Calculated properties

Crystal; Symmetry; System; Theory; Calculated band gap [eV]; observed
t-ZrO2; -; biaxial ε_∥ = +2%, (100) plane; DD-r2SCANH; 6.18; unstrained ZrO2 (tetragonal, P42/nmc): band gap = 5.8 eV
MgTi2Ir intermetallic; Fm-3m, #225; -; HSE06; 0.00; -
potassium silver oxide (KAgO2); Cmcm, #63; -; DD-r2SCANH; 3.65; -
ScRh3B2; P6/mmm; -; MS2; 0.00; -